First-principles data

According to LC-ωPBE-D3(BJ)/SMD//B3LYP-D4 with no outer waters and a literature proton hydration energy, the aqueous half-reaction [Cu(CHN4)(H2O)4]⁺ + e⁻ ⇌ [Cu(CHN4)(H2O)2] + 2 H2O (ligand, in any protonation state: tetrazolate) (remark: the same calculation in ωB97M-V/SMD missed its lab check; the method's mean absolute error on like measurements is 0.44 V; a structure keeps a stray imaginary mode) has a standard reduction potential on the SHE scale of 0.74 V. At the ωB97M-V/C-PCM//B3LYP-D4 with no outer waters and a literature proton hydration energy level, the aqueous half-reaction [Cu(OH)2(H2O)3] + e⁻ ⇌ [Cu(OH)2]⁻ + 3 H2O (remark: the same calculation in ωB97M-V/SMD missed its lab check) shows a standard reduction potential on the SHE scale of 0.45 V. At the PBE0-D3(BJ)/SMD//B3LYP-D4 with 12 explicit outer waters level, the aqueous half-reaction [VO2F2]⁻ + H2O + H⁺ + e⁻ ⇌ [VOF2(OH)(H2O)]⁻ (remark: the method's mean absolute error on like measurements is 0.19 V) shows a standard reduction potential on the SHE scale of 0.94 V. According to PBE0-D3(BJ)/SMD//B3LYP-D4 with no outer waters and a literature proton hydration energy, the aqueous half-reaction [Cu(OH)(H2O)5]²⁺ + e⁻ ⇌ [Cu(OH)(H2O)5]⁺ (remark: the same calculation in ωB97M-V/SMD missed its lab check; the method's mean absolute error on like measurements is 0.38 V; a ligand is largely a radical, so the oxidation state is only formal) has a standard reduction potential on the SHE scale of 2.43 V. At the PBE0-D3(BJ)/SMD//B3LYP-D4 with no outer waters and a literature proton hydration energy level, the aqueous half-reaction [MnF3(H2O)3] + e⁻ ⇌ [MnF3(H2O)3]⁻ (remark: the same calculation in ωB97M-V/SMD missed its lab check; the method's mean absolute error on like measurements is 0.38 V) shows a standard reduction potential on the SHE scale of 0.08 V. At the r²SCAN-D4/SMD//B3LYP-D4 with no outer waters level, the aqueous half-reaction [MoO(H2O)5]²⁺ + H⁺ + e⁻ ⇌ [Mo(OH)(H2O)5]²⁺ (remark: the same calculation in ωB97M-V/SMD missed its lab check; the method's mean absolute error on like measurements is 0.26 V) shows a standard reduction potential on the SHE scale of -0.02 V. According to PBE0-D3(BJ)/SMD//B3LYP-D4 with 12 explicit outer waters, the aqueous half-reaction [Ir(NH3)5(H2O)]⁴⁺ + e⁻ ⇌ [Ir(NH3)5(H2O)]³⁺ (remark: the method's mean absolute error on like measurements is 0.19 V) has a standard reduction potential on the SHE scale of 2.15 V. At the ωB97M-V/C-PCM//B3LYP-D4 with no outer waters and a literature proton hydration energy level, the aqueous half-reaction [Ir(OH)6]²⁻ + e⁻ ⇌ [Ir(OH)6]³⁻ (remark: the same calculation in ωB97M-V/SMD missed its lab check) shows a standard reduction potential on the SHE scale of -1.24 V. At the ωB97M-V/C-PCM//B3LYP-D4 with no outer waters and a literature proton hydration energy level, the aqueous half-reaction [MoOF4(OH)]⁻ + e⁻ ⇌ [MoOF4(OH)]²⁻ (remark: the same calculation in ωB97M-V/SMD missed its lab check) shows a standard reduction potential on the SHE scale of 0.42 V. At the r²SCAN-D4/SMD//B3LYP-D4 with 12 explicit outer waters level, the half-reaction [Ru(C6H4O2)(H2O)4]⁺(aq) + e⁻ → [Ru(C6H4O2)(H2O)4](aq) (ligand, in any protonation state: catecholate) (remark: the method's mean absolute error on like measurements is 0.30 V) shows a standard reduction potential on the SHE scale of -0.65 V. At the LC-ωPBE-D3(BJ)/SMD//B3LYP-D4 with no outer waters and a literature proton hydration energy level, the aqueous half-reaction [Ce(HO2)2(H2O)5]²⁺ + e⁻ ⇌ [Ce(HO2)2(H2O)5]⁺ (ligand, in any protonation state: peroxide) (remark: the same calculation in ωB97M-V/SMD missed its lab check; the method's mean absolute error on like measurements is 0.44 V) shows a standard reduction potential on the SHE scale of 1.39 V. At the ωB97M-V/SMD//B3LYP-D4 with 12 explicit outer waters level, the aqueous half-reaction [MoOF(OH)3]⁻ + H2O + H⁺ + e⁻ ⇌ [MoF(OH)4(H2O)]⁻ (remark: the method's mean absolute error on like measurements is 0.19 V) shows a standard reduction potential on the SHE scale of -0.21 V.